DFT results

formula	system	functional	remark	result
otherwise H-passivated (110) surface of Si	band of the bend of SiH bonded to Ge and two Si (2 modes per cell) at the reacting site before the step Si2H6(g) → Si2H5* + H* (at two bonded surface atoms (bare Ge and bare Ge)), cell covering 1.3 square nanometres	GGA-PBEsol	not checked against measurements; rough, from few k-points	infrared intensity (per cell, summed over both in-plane directions) 510 km/mol
α-cristobalite SiO2(101) with 4.9 single silanols per nm²	band of the skeletal bend at C bonded to three C and N (mixed with the C-C stretch of CH3 bonded to C; rock of CH3 bonded to C; the highest in wavenumber of 3 such; 5 modes per cell) at the reacting site after the step O-H* + Mo(NtBu)2(NMe2)2 → O-Mo(NtBu)2(NMe2)* + HNMe2, 1.6 nm² cell	GGA-PBEsol	not checked against measurements; the product may have lower forms; rough, from few k-points	infrared intensity (per cell, summed over both in-plane directions) 330 km/mol
OH-covered monoclinic HfO₂(1̄11) (2.3 terminal OH nm⁻², 2.3 bridging OH nm⁻²)	band of the bend of CH bonded to two C (mixed with the C-C stretch of CH bonded to two C; the 5th highest in wavenumber of 9 such; one mode per cell) at the reacting site after the step OH* + aniline → NHPh* + H2O, cell covering 1.3 square nanometres	GGA-PBEsol	not checked against measurements; the product may have lower forms	infrared intensity (per cell, field normal to the surface) 0.1 km/mol